First-principles data

crystal  case  method  remark  result
otherwise hydrogen-saturated 2×1 silicon (001) surface  band of the bend of SiH bonded to Ge and two Si (2 modes per cell) at the reacting site after the step GeH4(g) → GeH3* + H* (at the two atoms of one dimer (bare Si and bare Ge)), supercell cross-section 2.4 nm²  r2SCAN+rVV10  the product may have lower forms  intensity-weighted band center in the harmonic approximation 623 cm^-1; harmonic wavenumber ν̃ of the deuterated analogue (D instead of H) 461 cm^-1
amorphous SiO2 with a surface OH density of 4.1 nm⁻²  band of the Hf-N stretch of N bonded to two C and Hf (mixed with the rock of CH3 bonded to N; the higher in wavenumber of 2 such; one mode per cell) at the reacting site before the step O-H* + O-Hf(C5H5)(NMe2)2* → (O)2Hf(C5H5)(NMe2)* + HNMe2 (earlier: HfCp(NMe2)3 binds at O-H and loses NMe2 as HNMe2), supercell cross-section 1.5 nm²  r2SCAN+rVV10  such values missed their lab check in r2SCAN+rVV10; one small patch, and a learned potential made the glass  vibrational frequency in the harmonic approximation 552 cm^-1; harmonic wavenumber ν̃ of the deuterated analogue (D instead of H) 488 cm^-1